DFT-r2SCAN predicts that an interstitial tungsten impurity in amorphous hydrogenated carbon (a-C:H, 36% H) (defect charge 0, ensemble average over cells) (remark: the glass is a bond-switching model; an electronic state is unsure) has a QTAIM charge of W at the start of migration of 1.50 e, a M_tot at the migration IS of 0.0 Bohr magnetons, a d_min(W–X), X = any atom, migration initial state of 2.06 Å and a network deformation energy of the glass in the initial configuration of the diffusion hop of 2.83 eV.

r2SCAN on r2SCAN+rVV10 geometries predicts that a surface W atom (bonded to H, 2 O and 10 W; 1.1 Å below the adsorbate-free surface's top heavy atom) beside the adsorbed product of the step NH3 → NH2* + H* (NH3 dissociates at a bond to H) on W(110), with half a layer of O in threefold hollows (2×1) (coverage 0.88 per nm²) (remark: the product may have lower forms) has a ground-state QTAIM charge of W of 0.77 e and a Bader charge on core-ionised W, counting the hole's positive charge of 0.21 e.

r2SCAN on r2SCAN+rVV10 geometries predicts that a W atom (in F5W; bonded to 5 F, and to N and O of the surface) of reacted WF6 (split into F5H2NW (with NH2 from the slab, on Hf and O) and F (on Hf)) on aminated monoclinic HfO₂(001) (bridging NH₂: 3.8 nm⁻², bridging OH: 3.8 nm⁻²) (surface concentration Γ = 0.95 nm⁻²) (remark: the surface is metastable, as it has a lower form; other products may be lower; less sure, as electrons probably drifted into a level that the hole pulls down) has a Bader charge on core-ionised W, counting the hole's positive charge of 3.00 e and a Bader electrons gained by the adsorbate upon core-hole creation (overestimates the charge transfer) of 0.75.

DFT-r2SCAN gives Wᵢ migration in TiSi [#62] (axes b < c < a) a Bader charge of W in the lowest-energy configuration of -0.49 e, a W magnetic moment in the lowest-energy configuration of 0 Bohr magnetons, a ground-state relaxation volume of 25.6 Å3, a d_min(W-Si) in the lowest-energy configuration of 2.36 Å and a d_min(W-Ti) in the lowest-energy configuration of 2.52 Å.

DFT-r2SCAN gives interstitial W in amorphous Ga₂O₃ (defect charge +5, ensemble average over cells) (remark: a learned potential made the glass; charge or spin leaves the guest in some cells) a QTAIM charge of W at the start of migration of 2.98 e, a M_tot at the migration IS of 1 Bohr magnetons, a d_min(W–X), X = any atom, migration initial state of 1.81 Å and a network deformation energy of the glass in the initial configuration of the diffusion hop of 13.02 eV.

DFT-r2SCAN predicts that one excess W atom in hydrogenated a-SiCN at 39 at.% H (q = 0, ensemble mean over amorphous models, lowest-energy site in each) (remark: the glass is a bond-switching model) has a W Bader charge of 1.48 e and a total magnetic moment of 0.0 Bohr magnetons.